Simulation summary

Within revPBE+D3(BJ), the (001) surface of rock-salt InN [Fm-3m] (13.9 Å film) (remark: doubtful) is found to have an electronic density of states near the Fermi level (within about 0.2 eV) of 0.047 states/eV per atom. A (11-20) thin film of Ta2BP (thickness ≈ 8 Å, indices referred to the ordered cell, Ga substituted for the outermost B) was studied in GGA-PBEsol, where its electronic density of states near the Fermi level (within about 0.2 eV) equals 0.631 states/eV per atom.